DFT results

Crystal, Space group, System, Method, Lowest Ga–Te antisite pair formation energy [eV]
La3GaTe2, C2/m, elements: Ga and Te, HSE06 hybrid DFT, 0.21